Within M06-SX, TeO3 (R-3c) (+2% uniaxial strain along [0001]) is found to have a calculated direct gap Eg,dir of 3.252 eV.

Within HSE06, CdI2-type silicon disulfide (+3.6% shear strain between [11-20] and [0001]) is found to have a calculated direct gap Eg,dir of 2.849 eV.